[WO(C2H4NO2)(OH)2(H2O)] (solvent: water), distorted octahedral, doublet, ligand bound by 1 amine N and 1 carboxyl O; ligand, in any protonation state: glycinate by ωB97M-V/SMD//B3LYP-D4 with no outer waters -> IAO net charge q(W) 1.89 e, IAO charge of glycinate -0.48 e, ⟨q_IAO⟩ of the OH ligands -0.46 e, oxo ligand charge (IAO) -0.71 e, total IAO partial charge of the H₂O ligand 0.21 e, max q_IAO(H) 0.448 e
Si on Ga's site with added H near the interface of Al2O3 on GaN(0001), 0.9 Å into the GaN from interface 1, the Ga face, (0001), of GaN against Al2O3 by hybrid DFT (HSE06) (remark: one site in one model; not checked against measurements) -> binding energy (positive if bound) relative to interstitial H 5.1 Å into the GaN, Fermi level at the CBM of GaN 1.26 eV
HfZrO4 (space group Pc), Y on Zr's site next to interstitial H, polar orthorhombic phase, Hf and Zr in alternate (001) planes, charge +1, spin 1/2, about C1 symmetry, nucleus: Hf with 7 O at 2.05 to 2.22 Å, 2.15 Å from the atom with the most spin by hybrid DFT (HSE06) (remark: a lower, rearranged state exists) -> net unpaired spin inside the atomic Voronoi polyhedron -0.019 electrons, l = 0 projected spin population in the atom's PAW sphere -0.001 electrons, l = 1 component of the spin population in the atom's PAW sphere -0.001 electrons, d-projected spin magnetization within the atom's PAW sphere -0.019 electrons
substrate-free ZrO2 film with a thickness of 6 cation layers, cut parallel to the (111) plane of the polar Pca21 crystal, polar axis c, with 1 × (OH⁻ added on the positive face and H⁺ added on the negative face), doped with 1 Ti for Zr per 46 Å² cell, dopants in the outermost cation layer at the polarization's positive face by one-shot HSE06 on r2SCAN+rVV10 orbitals and geometries (remark: the same calculation in r2SCAN+rVV10 missed its lab check) -> E_segr relative to Ti in the middle of the slab (negative means segregation is preferred) -0.371 eV per Ti
monoclinic ZrO2(010) between TiN(001) electrodes, Ti atom (bonded to 5 N at 2.02 to 2.19 Å and 1 Cl at 2.54 Å; bonded to the added Cl; in the electrode's outer plane) at Cl on O's site (2.3 Å into the monoclinic ZrO2(010) from the electrode's outer plane) in a stack by r2SCAN ΔSCF (remark: atoms' shifts narrowly missed their lab check; one small model of the interface; the stack has a lower, rebuilt form; includes a wider rearrangement of the stack; the stack's own moments are left out) -> Ti 2p3/2 BE (vs. EF, calibrated to one measured line) 454.95 eV, Ti 2p BE shift vs. the mean BE inside the defect-free electrode -0.17 eV
SiMe3(NMe2) adsorbed on bare β-Si3N4(10-10), coverage 0.76 per nm², intact by r2SCAN+rVV10 (remark: not checked against measurements; a bond of the surface opens) -> E_ads (negative for stable adsorption) -3.07 eV
amorphous In-Ga-Zn oxide (In:Ga:Zn = 2:3:1), In atom (bonded to 6 O at 2.08 to 2.47 Å), defect-free, quenched sample 3 by HSE06 on r2SCAN geometries (remark: such values missed their lab check, which had only other elements; a learned potential made the glass) -> ¹¹⁵In NMR quadrupolar coupling parameter C_Q -92 MHz
paratellurite (TeO₂), tellurium-site erbium by DD-RSH-CAM -> nearest-neighbour distance dNN of Er (neighbour: O), charge +3 2.20 angstrom, magnitude of the Er displacement from its lattice site for defect charge +3 1.09 angstrom, nearest-neighbour distance dNN of Er (neighbour: O), charge +2 2.23 angstrom, magnitude of the Er displacement from its lattice site for defect charge +2 0.93 angstrom, nearest-neighbour distance dNN of Er (neighbour: O), charge -1 2.15 angstrom, magnitude of the Er displacement from its lattice site for defect charge -1 0.37 angstrom
bare monoclinic HfO2(-111), O atom (in C3H9OSi; bonded to Si, and to Hf of the surface) of reacted SiMe3(OH) (split into C3H9OSi (on Hf) and H (on O)), coverage 0.76 per nm² by r2SCAN ΔSCF on r2SCAN+rVV10 geometries (remark: its lab check passed, but had no case like this; other products may be lower) -> O 1s core-level binding energy (CLBE, from the surface's pre-adsorption vacuum level, aligned to one measured peak) 535.23 eV, O 1s BE shift from the substrate signal -0.25 eV, initial-state contribution to the O 1s core-level shift relative to the substrate peak -0.87 eV, O 1s final-state shift vs. the substrate line 0.62 eV
HCOOH* dissociation into HCOO* + H* on the Rh(111) surface at an acac coverage of 1.3 nm⁻², 1.57 nm² cell, acac: acetylacetonate by harmonic transition-state theory on RPBE//rev-vdW-DF2 -> log₁₀ of the forward rate constant kf (s⁻¹) at 200 °C 11.4, log₁₀ of the forward rate constant kf (s⁻¹) at 300 °C 11.8, log₁₀ of the forward rate constant kf (s⁻¹) at 400 °C 12.1, log10 of the site-normalized backward rate constant in s⁻¹ at unit coverages, 300 °C 7.9
amorphous multicomponent oxide with In, Ga and Zn cations in a mole ratio of 1:2:1, O atom (neighbours Ga at 1.93 Å (which has 5 O), Ga at 1.95 Å (4 O), Zn at 1.98 Å (4 O), Zn at 2.16 Å (5 O)), defect-free, quenched sample 5, 1 eV broadening, energy scale calibrated to ZnO's measured peak by r2SCAN with a full core hole (remark: such values missed their lab check; a learned potential made the glass) -> leading-edge position of the O K-edge XAS at σ_abs = 0.25 Mb 532.58 eV, E_centroid (O K-edge XAS, 528–548 eV) 538.77 eV, energy position of peak 1 of 2 in the O K-edge X-ray absorption near-edge structure 535.3 eV, O K-edge photoabsorption peak location (no. 2 of 2) 537.4 eV
magnesium aluminium oxide spinel, Au_Al defect by DD-RSH-CAM (remark: this charge state isn't settled) -> nearest-neighbour distance dNN of Au (neighbour: O), charge -1 2.14 angstrom, magnitude of the Au displacement from its lattice site for defect charge -1 0.00 angstrom, nearest-neighbour distance dNN of Au (neighbour: O), charge -2 2.11 angstrom, magnitude of the Au displacement from its lattice site for defect charge -2 0.68 angstrom, nearest-neighbour distance dNN of Au (neighbour: O), charge -4 2.54 angstrom, magnitude of the Au displacement from its lattice site for defect charge -4 0.66 angstrom